formula	symmetry	case	theory	remark	result	experimental value
pyrite-type SnO2	-	uniaxial strain ∥ [111]: +0.5%	r2SCAN	-	calculated min. direct gap 1.643 eV	SnO2 (P42/mnm): band gap = 3.7 eV (n-type)
lead silicide (Pb2Si)	Imma	-	MACE-MPA-0 (machine-learned potential)	-	average volume per atom 33 Å3/atom	-
titanium palladium silicide (TiPd5Si4)	P4/mmm	-	MACE-MPA-0 (machine-learned potential)	-	average volume per atom 14 Å3/atom	-
cadmium aluminum sulfide (CdAl2S4)	P-42m	-	HSE06	-	ρ_calc 3.082 g/cm3; mean nearest-neighbour distance 2.309 angstrom; cell length a 5.204 angstrom; unit-cell edge length c 5.861 angstrom; ⟨d_NN⟩ (Cd site, 4-fold coordination) 2.531 angstrom	CdAl2S4 (thiogallate, I-4): density = 3.06 g/cm³
AgCoPd2As2	P-4m2	-	r2SCAN	-	average volume per atom 16 Å3/atom	-
scandium indium aluminum nitride (ScIn2AlN4)	Amm2	-	MGGAC	-	m_e* 0.22 m0	-
intermetallic Ta3Cr2	I4/mmm	keeping the Ta3Mo2 lattice	HSE06	without LO-TO splitting	highest optical phonon frequency at Γ 254 cm⁻¹	-
intermetallic MgNi2Al	P4/mmm	uniaxial strain ∥ [110]: +0.75%	AM05	-	average volume per atom 13 Å3/atom	-
ZnCd4S4Te	I-4	-	r2SCAN	without LO-TO splitting	highest optical phonon frequency at Γ 293 cm⁻¹	-
intermetallic AuFe2Zn	P4/mmm	-	HSE06	-	DOS within ~0.2 eV of E_F 0.320 states/eV per atom; spin polarization near the Fermi level -28.40 %; G_VRH 55.94 GPa; Young's modulus (Voigt–Reuss–Hill average) 146.2 GPa; C11 177.8 GPa; C12 135.0 GPa	-
intermetallic MgTaPt2	P4/mmm	-	PBEsol	-	average volume per atom 16 Å3/atom	-
intermetallic TiTaAl2	Pmmm	-	PET-OMAD-S (machine-learned potential)	-	average volume per atom 16 Å3/atom	-